Task: estimate the DFT-PBEsol result for orthorhombic Al4Ru2Co4WTi (Pmm2).
Answer: energy of formation -0.50 eV/atom

Q: What does optB88-vdW give for Si substituting for O (next to 2 Mg and 2 Ti) in karrooite (MgTi2O5) (Cmcm) (1 in 30)?
A: The net spin moment of the cell is 2 μB and the largest spin moment on one atom is 1.084 μB.

Q: What does DFT-PBEsol give for the Vac_La^0 defect (3-fold site) in tetragonal La8SiSb5 (I-4) (vs. pure elements, 28 atoms/cell)?
A: The defect formation energy is 2.28 eV.

Task: estimate the DFT-HSE06 result for a (0001) film of Au3Mn (≈9 Å thick, Au → Pt substitution at the outermost Au sites).
Answer: largest spin moment on one atom 4.585 μB

Task: estimate the DFT-PBEsol result for orthorhombic IrMn3Ti3Hf (Pmmm).
Answer: computed band gap 0.00 eV

Q: What does DFT-r2SCAN give for a (11-20)-oriented hexagonal CuMgP surface (P63mc) (slab thickness = 9.9 Å) (remark: doubtful: the cells may differ in a second way, such as a distortion that only some of them made, so their differences needn't come from the stated change)?
A: The surface energy is 0.83 J/m2.

Q: What does HISS give for a (11-20)-oriented trigonal CdPb2SeTe2 surface (P3m1) (slab thickness = 4.4 Å)?
A: The electron affinity is 3.58 eV.

Task: estimate the DFT-PBEsol result for Ta substituting for Zr in ZrMnGa5 (P4/mmm) (1 in 4) (remark: doubtful).
Answer: substitution energy 1.77 eV

Task: estimate the DFT (LDA) result for monoclinic In3Y3Se5S (Cm) (remark: doubtful: it includes the strain energy of another functional's geometry).
Answer: energy of mixing from YInSe2 and YInS2 in the R3m structure 0.194 meV/atom

Task: estimate the DFT-PBEsol result for the W_Sc defect in NiAs-type ScTe (P63/mmc) (site fraction 1/24).
Answer: density of states within about 0.4 eV of the Fermi level 0.784 states/eV per atom

Task: estimate the DFT-HSE06 result for the Ge_In defect in orthorhombic In2Mg5Sr (Immm) (site fraction 1/6) (remark: doubtful: it includes the strain energy of another functional's geometry).
Answer: substitution energy -0.38 eV

Q: What does DFT-r2SCAN give for the Vac_F^0 defect (5-fold site) in tetragonal AgCs2F5 (P4/mmm) (vs. pure elements, 32 atoms/cell)?
A: The defect formation energy is 1.76 eV.